| Compound | Symmetry | Case | Method | Remark | Result |
|---|---|---|---|---|---|
| ZrIn2Cl6 | C2/m | (001) slab, 22.9 Å slab | PBEsol | doubtful: the cell may not be fully relaxed | electron affinity 4.25 eV |
| V4ZnC2S | P-6m2 | neutral C-on-S antisite, 32-atom cell | r2SCAN+rVV10 | - | density of states within about 0.4 eV of the Fermi level 0.514 states/eV per atom |
| chalcopyrite-type ZnSiP2 | - | Mn-on-Si substitution, 1-in-10 replacement | MS-PBEl | doubtful: it includes the strain energy of another functional's geometry | substitution energy 1.49 eV |
| KCN5O2 | Cc | - | SevenNet-l3i5 (machine-learned potential) | - | formation energy -0.21 eV per atom |
| Ga5InTeSe5 | - | neutral In-on-Ga antisite defect (site 1 of 5) in a sheet, cell size N_atoms = 36 | r2SCAN+rVV10 | doubtful | electron affinity 3.77 eV |
| InGaAsSb | P2221 | - | PBEsol | - | volume 28.4 Å³ per atom |
| YSc2InN | P4/mmm | - | r2SCAN | - | density of states within about 0.4 eV of the Fermi level 0.476 states/eV per atom |
| Al2GaAsSb2 | Cm | (010) slab, 6.4 Å slab | HSEsol | - | theoretical band gap 0.61 eV |